DFT results

* Er-substituted polar orthorhombic ZrO2 with Er on 6.25% of cation sites and 1.56% of the O sites vacant to compensate it, (111) layer strained biaxially by -2%, random alloy modelled by a single Zr30Er2O63 SQS, no domain walls, long axis as 1 and polarization direction as 3, fluorite taken as the nonpolar reference: DFT (PBEsol) (remark: not checked against measurements) clamped-film piezoelectric coefficient d33,f along the film normal -3.57 pm/V
* gaseous MoCl(CO), name: carbonylchloromolybdenum: ωB97M-V without VV10//ωB97X-D3(BJ) (remark: not checked against measurements) mean static electronic polarizability volume α′ 11.8 Å^3